Simulation summary

- amorphous InGaZnO4 with 6.9 OH groups/nm², surface Ga atom (bonded to 3 O, and to N of the adsorbate; 1.0 Å below the adsorbate-free surface's top heavy atom) beside the adsorbed product of the step O-Ta(NMe2)4* + H2O → O-Ta(NMe2)3(OH)* + HNMe2 (earlier: Ta(NMe2)5 binds at O-H and loses NMe2 as HNMe2), coverage 0.86 × 10¹⁴ cm⁻²: r2SCAN+rVV10 (remark: one small patch, and a learned potential made the glass; the surface is metastable, as it has a lower form; the product may have lower forms) shortest bond length Ga-O 1.84 Å, longest bond length Ga-O 1.90 Å, bond length Ga-N (to the adsorbate) 1.95 Å